Computed values

transition state of the gas-phase silylation Ir(Me-amd)(CO)2 + Si2H6 → Ir(SiH3)(CO)2 + SiH3N(C(CH3)(NCH3))(CH3), singlet path, step 1 of 2; Me-amd: N,N'-dimethylacetamidinate by ωB97X-D3(BJ) -> length of the Ir–N bond that is cleaved in the reaction 2.09 Å, Mayer bond order of the reaction's scissile Ir–N bond 0.96, Si···Si separation for the bond broken by the reaction 2.41 Å, Mayer index for the Si–Si bond that undergoes scission 0.90, iridium–silicon distance for the bond that the reaction forms 2.62 Å, Mayer bond index of the Ir-Si bond that the reaction creates 0.30